BaMg2Bi2 (space group P-3m1) (+1.2% uniaxial strain along [0001]) was studied in DFT-LDA, where its average lateral strain equals -0.285 %.
hexagonal Ga2TeSe (space group P-6m2) (ε_[1-100] = -1%, uniaxial) was studied in PBE+D3(BJ), where its average lateral strain equals 0.248 %.
Within PBE+D3(BJ), hexagonal TaMoS2Se2 (space group P-6m2) (ε_[1-100] = +3%, uniaxial) is found to have an average lateral strain of -0.520 %.
rhombohedral CaMgGe2Si2 (space group R3m) (ε_[1-100] = -1.5%, uniaxial) was studied in GGA-PBEsol, where its average lateral strain equals 0.430 %.
trigonal W3MoCrN5 (space group P3m1) (ε_[0001] = -1%, uniaxial) was studied in GGA-PBEsol, where its average lateral strain equals 0.302 %.
rhombohedral CuMgSe2 (space group R3m) (ε_[0001] = +1%, uniaxial) was studied in GGA-PBEsol, where its average lateral strain equals -0.365 %.
Within GGA-PBEsol, CoNiGe4 (space group R-3m) (-0.5% uniaxial strain along [0001]) is found to have an average lateral strain of 0.160 %.
Within rVV10, WMoSe2Te2 (space group P-6m2) (+2.25% uniaxial strain along [1-100]) is found to have an average lateral strain of -0.468 %.